HSE06 predicts that AlGaYLa (F-43m) has a lowest optical phonon at the zone centre (negative if imaginary) of 137.5 cm⁻¹.